We ran HISS on an O vacancy plus added NH near the interface between amorphous HfO₂ and the amorphous In₂O₃ beneath it (z = 1.0 Å into amorphous HfO₂, with z = 0 at interface 1) (remark: one site in one model; a metastable level in HSE06; the passivant doesn't stay bonded at the defect; its depth differs with its charge; the same calculation in HSE06 missed its lab check) and found that its +3/+2 CTL referenced to the VBM of amorphous In₂O₃ is 2.18 eV.